Formula & Space group & Theory & Result \\
\hline
Rb2GeTeSe2 & C2/m & r2SCAN+rVV10 & main component V$_{zz}$ of the EFG tensor at Ge -8.19 ×10²¹ V/m²; Ge quadrupolar asymmetry parameter η$_{Q}$ 0.66; Ge NQCC (absolute value) 38.8 MHz; frequency of the uppermost Ge NQR line 6.24 MHz; main component V$_{zz}$ of the EFG tensor at Te 68.0 ×10²¹ V/m²; Te quadrupolar asymmetry parameter η$_{Q}$ 0.00 \\
tetragonal SrGa$_{2}$Al$_{2}$ & I4/mmm & r²SCAN & main component V$_{zz}$ of the EFG tensor at Sr 1.36 ×10²¹ V/m²; Sr quadrupolar asymmetry parameter η$_{Q}$ 0.00; Sr NQCC (absolute value) 10.0 MHz; frequency of the uppermost Sr NQR line 1.67 MHz; main component V$_{zz}$ of the EFG tensor at Ga -6.77 ×10²¹ V/m²; Ga quadrupolar asymmetry parameter η$_{Q}$ 0.00 \\
AgGe2BO6 & C2/c & r²SCAN & main component V$_{zz}$ of the EFG tensor at Ag -12.6 ×10²¹ V/m²; Ag quadrupolar asymmetry parameter η$_{Q}$ 0.83; main component V$_{zz}$ of the EFG tensor at Ge -3.36 ×10²¹ V/m²; Ge quadrupolar asymmetry parameter η$_{Q}$ 0.23; Ge NQCC (absolute value) 15.9 MHz; frequency of the uppermost Ge NQR line 2.64 MHz \\
CuZnP4O12 & C2/c & r2SCAN+U & main component V$_{zz}$ of the EFG tensor at Cu -25.0 ×10²¹ V/m²; Cu quadrupolar asymmetry parameter η$_{Q}$ 0.07; Cu NQCC (absolute value) 133 MHz; frequency of the uppermost Cu NQR line 66.4 MHz; main component V$_{zz}$ of the EFG tensor at Zn 6.96 ×10²¹ V/m²; Zn quadrupolar asymmetry parameter η$_{Q}$ 0.18 \\
C6H14N2 & P21/c & r2SCAN+rVV10 & main component V$_{zz}$ of the EFG tensor at N -10.8 ×10²¹ V/m²; N quadrupolar asymmetry parameter η$_{Q}$ 0.02; N NQCC (absolute value) 5.34 MHz; frequency of the uppermost N NQR line 4.03 MHz \\
SrAg2Al & P63/mmc & r²SCAN & main component V$_{zz}$ of the EFG tensor at Sr -5.15 ×10²¹ V/m²; Sr quadrupolar asymmetry parameter η$_{Q}$ 0.00; Sr NQCC (absolute value) 38.0 MHz; frequency of the uppermost Sr NQR line 6.33 MHz; main component V$_{zz}$ of the EFG tensor at Ag 11.6 ×10²¹ V/m²; Ag quadrupolar asymmetry parameter η$_{Q}$ 0.00 \\
LaPt3Ga6 & P21/m & r²SCAN & main component V$_{zz}$ of the EFG tensor at La 4.98 ×10²¹ V/m²; La quadrupolar asymmetry parameter η$_{Q}$ 0.38; La NQCC (absolute value) 24.8 MHz; frequency of the uppermost La NQR line 5.24 MHz \\
monoclinic Ag$_{2}$ZnSnTe$_{3}$S & Cm & r2SCAN+rVV10 & main component V$_{zz}$ of the EFG tensor at Sn 3.48 ×10²¹ V/m²; Sn quadrupolar asymmetry parameter η$_{Q}$ 0.85; main component V$_{zz}$ of the EFG tensor at S 10.3 ×10²¹ V/m²; S quadrupolar asymmetry parameter η$_{Q}$ 0.62; S NQCC (absolute value) 17.3 MHz; frequency of the uppermost S NQR line 9.19 MHz \\
orthorhombic C$_{5}$H$_{4}$N$_{4}$S & Ibam & r2SCAN+rVV10 & main component V$_{zz}$ of the EFG tensor at S -19.7 ×10²¹ V/m²; S quadrupolar asymmetry parameter η$_{Q}$ 0.78; S NQCC (absolute value) 33.0 MHz; frequency of the uppermost S NQR line 18.1 MHz \\
monoclinic Sn$_{6}$AsTe$_{3}$S$_{2}$ & C2/m & r2SCAN+rVV10 & main component V$_{zz}$ of the EFG tensor at As -4.67 ×10²¹ V/m²; As quadrupolar asymmetry parameter η$_{Q}$ 0.32; As NQCC (absolute value) 35.1 MHz; frequency of the uppermost As NQR line 17.9 MHz; main component V$_{zz}$ of the EFG tensor at S -2.01 ×10²¹ V/m²; S quadrupolar asymmetry parameter η$_{Q}$ 0.24 \\
monoclinic C$_{12}$H$_{21}$NO$_{2}$ & Cc & r2SCAN+rVV10 & main component V$_{zz}$ of the EFG tensor at N -7.92 ×10²¹ V/m²; N quadrupolar asymmetry parameter η$_{Q}$ 0.03; N NQCC (absolute value) 3.92 MHz; frequency of the uppermost N NQR line 2.97 MHz \\
hexagonal Bi2Ge2Te5 & P-3m1 & r2SCAN+rVV10 & main component V$_{zz}$ of the EFG tensor at Bi 2.92 ×10²¹ V/m²; Bi quadrupolar asymmetry parameter η$_{Q}$ 0.00; Bi NQCC (absolute value) 29.8 MHz; frequency of the uppermost Bi NQR line 4.97 MHz; main component V$_{zz}$ of the EFG tensor at Ge 0.23 ×10²¹ V/m²; Ge quadrupolar asymmetry parameter η$_{Q}$ 0.00 \\
cubic Fr$_{2}$RbGaF$_{6}$ & Fm$\bar{3}$m & r²SCAN & main component V$_{zz}$ of the EFG tensor at Fr 0.00 ×10²¹ V/m²; main component V$_{zz}$ of the EFG tensor at Rb 0.00 ×10²¹ V/m²; main component V$_{zz}$ of the EFG tensor at Ga 0.00 ×10²¹ V/m²; main component V$_{zz}$ of the EFG tensor at F 7.99 ×10²¹ V/m²; F quadrupolar asymmetry parameter η$_{Q}$ 0.00 \\
rhombohedral Tl$_{2}$Pb(SeO$_{4}$)$_{2}$ & R$\bar{3}$m & r2SCAN+rVV10 & main component V$_{zz}$ of the EFG tensor at Tl -2.18 ×10²¹ V/m²; Tl quadrupolar asymmetry parameter η$_{Q}$ 0.00; main component V$_{zz}$ of the EFG tensor at Pb -15.1 ×10²¹ V/m²; Pb quadrupolar asymmetry parameter η$_{Q}$ 0.00; main component V$_{zz}$ of the EFG tensor at Se -0.73 ×10²¹ V/m²; Se quadrupolar asymmetry parameter η$_{Q}$ 0.00 \\
tetragonal Li$_{2}$CaGeSe$_{4}$ & I$\bar{4}$2m & r²SCAN & main component V$_{zz}$ of the EFG tensor at Li 0.189 ×10²¹ V/m²; Li quadrupolar asymmetry parameter η$_{Q}$ 0.00; Li NQCC (absolute value) 0.183 MHz; frequency of the uppermost Li NQR line 0.091 MHz; main component V$_{zz}$ of the EFG tensor at Ca -0.65 ×10²¹ V/m²; Ca quadrupolar asymmetry parameter η$_{Q}$ 0.00 \\
tetragonal NbIr$_{2}$Pt & P4/mmm & r²SCAN & main component V$_{zz}$ of the EFG tensor at Nb -1.62 ×10²¹ V/m²; Nb quadrupolar asymmetry parameter η$_{Q}$ 0.00; Nb NQCC (absolute value) 12.5 MHz; frequency of the uppermost Nb NQR line 2.09 MHz \\
hexagonal MoP & P$\bar{6}$m2 & r²SCAN & main component V$_{zz}$ of the EFG tensor at Mo -0.69 ×10²¹ V/m²; Mo quadrupolar asymmetry parameter η$_{Q}$ 0.00; Mo NQCC (absolute value) 0.365 MHz; frequency of the uppermost Mo NQR line 0.110 MHz; main component V$_{zz}$ of the EFG tensor at P -0.47 ×10²¹ V/m²; P quadrupolar asymmetry parameter η$_{Q}$ 0.00 \\
RhRuF6 & P312 & r²SCAN & main component V$_{zz}$ of the EFG tensor at Rh -0.182 ×10²¹ V/m²; Rh quadrupolar asymmetry parameter η$_{Q}$ 0.08; main component V$_{zz}$ of the EFG tensor at Ru 18.4 ×10²¹ V/m²; Ru quadrupolar asymmetry parameter η$_{Q}$ 0.01; Ru NQCC (absolute value) 204 MHz; frequency of the uppermost Ru NQR line 61.3 MHz \\
monoclinic BaZn$_{2}$F$_{7}$ & P2$_{1}$/c & r²SCAN & main component V$_{zz}$ of the EFG tensor at Ba 5.88 ×10²¹ V/m²; Ba quadrupolar asymmetry parameter η$_{Q}$ 0.40; Ba NQCC (absolute value) 33.6 MHz; frequency of the uppermost Ba NQR line 17.2 MHz \\
monoclinic Rb$_{6}$I$_{3}$Br$_{2}$Cl & C2/m & r2SCAN+rVV10 & main component V$_{zz}$ of the EFG tensor at Br -1.65 ×10²¹ V/m²; Br quadrupolar asymmetry parameter η$_{Q}$ 0.31; Br NQCC (absolute value) 12.3 MHz; frequency of the uppermost Br NQR line 6.27 MHz; main component V$_{zz}$ of the EFG tensor at Cl -0.62 ×10²¹ V/m²; Cl quadrupolar asymmetry parameter η$_{Q}$ 0.75 \\
tetragonal Ba$_{2}$Pd$_{4}$ZnSn$_{3}$ & P$\bar{4}$m2 & r²SCAN & main component V$_{zz}$ of the EFG tensor at Ba 2.66 ×10²¹ V/m²; Ba quadrupolar asymmetry parameter η$_{Q}$ 0.82; Ba NQCC (absolute value) 15.2 MHz; frequency of the uppermost Ba NQR line 8.40 MHz; main component V$_{zz}$ of the EFG tensor at Zn 4.47 ×10²¹ V/m²; Zn quadrupolar asymmetry parameter η$_{Q}$ 0.00 \\
trigonal BiRhSbO$_{6}$ & P$\bar{3}$1c & r²SCAN & main component V$_{zz}$ of the EFG tensor at Sb 5.36 ×10²¹ V/m²; Sb quadrupolar asymmetry parameter η$_{Q}$ 0.00; Sb NQCC (absolute value) 70.4 MHz; frequency of the uppermost Sb NQR line 21.1 MHz; main component V$_{zz}$ of the EFG tensor at O -10.1 ×10²¹ V/m²; O quadrupolar asymmetry parameter η$_{Q}$ 0.14 \\
tetragonal CuSnOS & P4/nmm & r2SCAN+rVV10 & main component V$_{zz}$ of the EFG tensor at O 5.24 ×10²¹ V/m²; O quadrupolar asymmetry parameter η$_{Q}$ 0.00; O NQCC (absolute value) 3.25 MHz; frequency of the uppermost O NQR line 0.974 MHz; main component V$_{zz}$ of the EFG tensor at S -1.35 ×10²¹ V/m²; S quadrupolar asymmetry parameter η$_{Q}$ 0.00 \\
C12H18N6O & C2/c & r2SCAN+rVV10 & main component V$_{zz}$ of the EFG tensor at O -13.1 ×10²¹ V/m²; O quadrupolar asymmetry parameter η$_{Q}$ 0.86; O NQCC (absolute value) 8.14 MHz; frequency of the uppermost O NQR line 2.20 MHz \\